compound; symmetry; method; remark; E_form [eV per atom]
TaRuCu3Pt; Cc; HSE06; doubtful: it includes the strain energy of another functional's geometry; -0.06